{"compound": "NbSiC2", "space_group": "P63mc", "system": "(10-10) surface, 8.3 Å film", "method": "DFT-PBEsol", "work function φ [eV]": 4.63}
{"compound": "(110)-oriented B2 iron rhodium surface", "space_group": "Pm3̄m", "system": "10.6 Å thick", "method": "DFT-PBEsol", "work function φ [eV]": 4.89}
{"compound": "zirconium disilicide (ZrSi₂)", "space_group": "Fddd", "system": "(110)-oriented surface, 11.0 Å thick", "method": "DFT-PBEsol", "work function φ [eV]": 3.52, "measured": "ZrSi2 (Cmcm): work function = 3.95 eV"}
{"compound": "(010)-oriented TaNbAsP surface", "space_group": "Imm2", "system": "10.2 Å thick", "method": "DFT-r2SCAN", "work function φ [eV]": 4.68}